crystal; system; method; remark; per-cell infrared absorption intensity summed over x and y in the surface plane [km/mol]
α-cristobalite SiO2(101) with 4.9 single silanols per nm²; "band of the O-H stretch of weakly hydrogen-bonded OH bonded to Si (the lower in wavenumber of 2 such; one mode per cell) at the reacting site before the step O-H* + Ir(EtCp)(cod) → O-Ir(cod)* + EtCpH (cod = 1,5-cyclooctadiene), 1.6 nm² cell"; PBEsol; "not checked against measurements; rough, from few k-points"; 540